DFT results

compound & space group & case & functional & remark & result \\
\hline
amorphous InGaZnO_x (In/Ga/Zn molar ratio 1/4/1) & - & Ga atom (neighbours O at 1.86, 1.88, 1.88, 2.10 and 2.12 Å; nearest metal Ga at 2.88 Å; 5.93 Å from the defect) at an O vacancy holding one H (charge 0; as H on metal; the missing O was bonded to 2 Ga; nearest metals Ga at 1.8 Å, Ga at 2.5 Å, Zn at 2.7 Å, Ga at 2.8 Å and Zn at 3.0 Å) & LAK on r2SCAN geometries & not checked against measurements; a learned potential made the glass; the isotropic part lacks core polarization; this form is never the stable one in HSE06 & isotropic ⁶⁹Ga hyperfine coupling 68.0 MHz; principal ⁶⁹Ga hyperfine value (smallest in size) 65.3 MHz; principal ⁶⁹Ga hyperfine value (middle in size) 65.5 MHz; principal ⁶⁹Ga hyperfine value (largest in size) 73.4 MHz \\
amorphous InGaZnO4 (cooled at 3 K/ps) & - & O atom (bonded to 2 Ga and 1 Zn; 2.64 Å from the defect) at an O vacancy holding one H (charge -1; as H on metal; the missing O was bonded to 2 In and 1 Ga; nearest metals Ga at 1.5 Å, In at 1.8 Å, In at 2.3 Å, Zn at 3.1 Å and Zn at 3.2 Å) & LAK on r2SCAN geometries & such values missed their lab check; a learned potential made the glass; it may ionize in a larger cell; metals trap two of the electrons, and in HSE06 such forms are almost never as stable as charge +1 & quadrupole coupling C_Q of ¹⁷O 5.04 MHz \\
NaCl-type GaN with 4.17% Ca and 2.08% Ta substitution on the cation sublattice & - & unstressed, disorder represented by a single Ga$_{45}$Ca$_{2}$TaN$_{48}$ quasirandom cell & DFT-LDA & not checked against measurements & lattice constant a 4.218 Å \\
dissociation of CH$_{2}$FO into CH$_{2}$F and O in the gas phase & - & parent molecule: fluoromethoxy radical & CCSD(T)//ωB97X-D3(BJ) & not checked against measurements & bond dissociation energy at 0 K 4.28 eV \\
amorphous Ga-Zn mixed oxide with a molar Ga-to-Zn ratio of 1:2 & - & Zn atom (bonded to 4 O; 2.83 Å from the defect) at interstitial H (charge +1; as a hydroxyl; nearest metals Ga at 2.4 Å, Zn at 2.5 Å, Zn at 2.5 Å, Zn at 2.6 Å and Zn at 2.8 Å) & LAK on r2SCAN geometries & such values missed their lab check; a learned potential made the glass; includes a lasting rearrangement of the glass & quadrupole coupling C_Q of ⁶⁷Zn 18.0 MHz \\
amorphous InGaZnO_x (In/Ga/Zn molar ratio 4/2/3) & - & In atom (bonded to 6 O; 3.96 Å from the defect) at an O vacancy holding one H (charge +1; as H on metal; the missing O was bonded to 1 In, 1 Ga and 1 Zn; nearest metals Ga at 1.8 Å, In at 2.1 Å, Zn at 2.4 Å, In at 3.2 Å and Zn at 3.3 Å) & r2SCAN meta-GGA & not checked against measurements; a learned potential made the glass; without the cell's charged background, about 0.2 eV higher per unit of positive charge; with the core hole its sign may differ & initial-state In 1s binding-energy shift (relative to its element's mean in the defect-free film) -0.25 eV; initial-state In 1s binding-energy shift (relative to the same atom without the defect) 0.14 eV \\
gaseous ZrH & - & name: zirconium monohydride & CCSD(T)//ωB97X-D3(BJ) & not checked against measurements; a ground state's spin is unsure & vertical ionization energy 6.56 eV; adiabatic ionization energy 6.56 eV; vertical electron affinity 0.92 eV; adiabatic electron affinity 0.94 eV \\
CuAu-I ordered InGaAs$_{2}$ & - & Ga vacancy paired with a Si atom occupying an In lattice site (V$_{Ga}$–Si$_{In}$), ordered alloy, lowest-energy configuration for each charge state & HSEsol & not checked against measurements & relaxation volume (charge -2, Fermi level at the valence band top) -30.8 Å³; relaxation volume (charge -2, Fermi level at the conduction band bottom) -61.4 Å³; slope of the formation energy with tensile biaxial strain in the (001) plane (charge -2, Fermi level at the valence band top) 173 meV/%; slope of the formation energy with tensile strain under uniaxial stress along [100] of the tetragonal cell (charge -2, Fermi level at the valence band top, minimum over orientations) 84 meV/%; slope of the formation energy with tensile strain under uniaxial stress along [100] of the tetragonal cell (charge -2, Fermi level at the valence band top, maximum over orientations) 86 meV/% \\
H-covered Ge(100)-(2×1) at 1 ML (one H per dimer atom) & - & reaction Ge-H* + SiMe3(NMe2) → Ge-NMe2* + SiHMe3 (ligand's swap with surface hydrogen), periodic surface cell, 1.28 nm² & r2SCAN+rVV10 & - & zero-point correction to the activation barrier (from the adsorbed state) -0.03 eV; zero-point correction to the transition-state energy (relative to the separated reactants) -0.02 eV; zero-point correction to the adsorption energy before reaction 0.01 eV; zero-point correction to the reaction energy (from the separated reactants to the separated products) 0.02 eV \\
RuAl & Pm$\bar{3}$m & Al vacancy diffusion, native-atom diffusion, not impurity diffusion & r2SCAN meta-GGA & not checked against measurements; a structure wasn't relaxed in its final electronic state; activation energies built on it missed their lab check & migration barrier (in all three dimensions) 3.33 eV \\
pseudomorphic Al film on Pd(100) & - & - & RPBE & the same calculation in r2SCAN+rVV10 missed its lab check on wetting; the program warned about an electronic state; the slab's magnetism may be an artefact & energy per atom to add monolayer 1 from the unstrained bulk metal (negative if it wets) -1.08 eV; energy per atom to add monolayer 2 from the unstrained bulk metal -0.23 eV; energy per atom to add monolayer 3 from the unstrained bulk metal -0.01 eV; change in surface energy from the first monolayer, against the bulk metal -2.18 J/m²; binding energy per atom of the first monolayer against free atoms (positive if bound) 4.23 eV; energy per atom to bury the first monolayer under the substrate's top layer -1.31 eV \\
polar orthorhombic (Pca21) Hf$_{0.5}$Zr$_{0.5}$O$_{2}$ with Y on 6.25% of the cation sites and Ta on 6.25% of the cation sites & - & biaxially strained (-2%) (001) film, one Hf$_{14}$Zr$_{14}$Y$_{2}$Ta$_{2}$O$_{64}$ special quasi-random supercell, monodomain state, direction 1 the long axis and direction 3 the polar axis, with P measured from fluorite & r2SCAN meta-GGA & not checked against measurements & elastic constant C44 92 GPa; elastic constant C55 98 GPa; elastic constant C66 145 GPa \\
clean Mo(110) surface & - & C atom (in CH3; bonded to 3 H, and to 3 Mo of the surface) of the adsorbed product of the step AlMe3 → AlMe2* + Me*, surface coverage 0.89 nm⁻² & PBEsol ΔSCF on r2SCAN+rVV10 geometries & its lab check passed, but had no case like this; the product may have lower forms & core-level C 1s binding energy (from the Fermi level, calibrated to one measured line) 284.35 eV \\
4H-SiC & P6$_{3}$mc & Ni atom occupying a Si lattice site (Ni$_{Si}$), 4H polytype, charge +1, spin 1/2, on the hexagonal site of Si, about Cs symmetry, nucleus: C with 3 Si at 1.89 to 1.91 Å and 1 Ni at 1.92 Å, 1.92 Å from the atom with the most spin, mean of 2 alike & PBEsol on HSE06 geometries & - & isotropic ¹³C hyperfine coupling a 5.40 MHz; axial ¹³C hyperfine coupling b (A∥ = a + 2b) 6.25 MHz; net spin on the atom (in its Voronoi cell) 0.052 electrons \\
Cl-terminated Si(111) (one Cl per top Si atom) with 5.2 Cl per nm² replaced by F & - & removal of one surface atom as SiF4(g), 1.15 nm^2 surface supercell & RPBE//r2SCAN+rVV10 & not checked against measurements; an upper bound & removal energy (at the easiest site found, with any ligands taken from the surface) 4.02 eV \\
SrAg5 & P6/mmm & - & PBEsol + Boltzmann transport & the same calculation in r2SCAN missed its lab check & phonon-limited resistivity at 373 K (along a) 11.3 μΩ cm; phonon-limited resistivity at 373 K (along c) 5.64 μΩ cm; phonon-limited resistivity at 373 K (averaged over directions) 8.46 μΩ cm \\